{"compound": "ThAl4C4", "space_group": "I4/m", "method": "r²SCANh", "theoretical min. direct gap [eV]": 1.02, "bandgap calculated with spin–orbit coupling (SOC) [eV]": 0.56, "crystallographic density Dx [g/cm³]": 5.75, "decomposition energy (negative if stable) [meV per atom]": -28}
{"compound": "Ag2ZnBr4", "space_group": "Fd-3m", "method": "DFT-HSE06", "theoretical min. direct gap [eV]": 2.71}
{"compound": "Cs3Li2MgPSeS", "space_group": "Pmn21", "method": "DFT-HSE06", "theoretical min. direct gap [eV]": 2.44, "bandgap calculated with spin–orbit coupling (SOC) [eV]": 2.42}
{"compound": "In3Si4S3", "space_group": "P-3m1", "method": "DFT-HSE06", "theoretical min. direct gap [eV]": 1.65, "bandgap calculated with spin–orbit coupling (SOC) [eV]": 1.53}
{"compound": "NaNbTeO6", "space_group": "R3", "method": "DFT-HSE06", "theoretical min. direct gap [eV]": 3.82, "bandgap calculated with spin–orbit coupling (SOC) [eV]": 3.66}
{"compound": "SrCdSiS4", "space_group": "I-4", "method": "r²SCAN+rVV10", "theoretical min. direct gap [eV]": 2.74}
{"compound": "BaSrLaAlO5", "space_group": "Ima2", "method": "DFT-HSE06", "theoretical min. direct gap [eV]": 5.57, "crystallographic density Dx [g/cm³]": 5.81, "decomposition energy (negative if stable) [meV per atom]": -8}
{"compound": "KDyO2", "space_group": "R-3m", "method": "DFT-HSE06", "remark": "4f levels left out", "theoretical min. direct gap [eV]": 5.60}
{"compound": "Ni5Mn2O8", "space_group": "Immm", "method": "r²SCAN+U", "theoretical min. direct gap [eV]": 1.45}
{"compound": "Sc2Ga4O9", "space_group": "C2/m", "method": "DFT-HSE06", "theoretical min. direct gap [eV]": 4.74, "bandgap calculated with spin–orbit coupling (SOC) [eV]": 4.74, "crystallographic density Dx [g/cm³]": 5.00, "decomposition energy (negative if stable) [meV per atom]": 5}
{"compound": "Sc2W3N6", "space_group": "P63/mcm", "method": "DFT-r2SCAN", "theoretical min. direct gap [eV]": 0.24}
{"compound": "Li6TeS2", "space_group": "P3112", "method": "DFT-HSE06", "theoretical min. direct gap [eV]": 3.56, "bandgap calculated with spin–orbit coupling (SOC) [eV]": 3.35, "crystallographic density Dx [g/cm³]": 2.45, "decomposition energy (negative if stable) [meV per atom]": 36}
{"compound": "NaAlGeTe4", "space_group": "I-4", "method": "r²SCAN+rVV10", "theoretical min. direct gap [eV]": 1.26}
{"compound": "MgAl2SiN4", "space_group": "Pc", "method": "DFT-HSE06", "theoretical min. direct gap [eV]": 5.50}
{"compound": "RaSi", "space_group": "P212121", "method": "DFT-HSE06", "theoretical min. direct gap [eV]": 0.25}
{"compound": "NaZn2AlTe4", "space_group": "I-4", "method": "DFT-HSE06", "theoretical min. direct gap [eV]": 2.01, "bandgap calculated with spin–orbit coupling (SOC) [eV]": 1.73}